DFT results

At the rev-vdW-DF2 level, the band of the antisymmetric Si-Cl stretch of Cl bonded to Si (one mode per cell) at the reacting site before the step O-H* + O-Si(nPr)Cl2* → (O)2Si(nPr)Cl* + HCl (earlier: Si(nPr)Cl3 binds at O-H and loses Cl as HCl) on amorphous SiO2 surface with 4.1 OH groups per nm² (computational cell 1.5 nm² in area) (remark: not checked against measurements; one small patch, and a learned potential made the glass) shows an infrared band strength per cell for out-of-plane polarisation of 4.2 km/mol.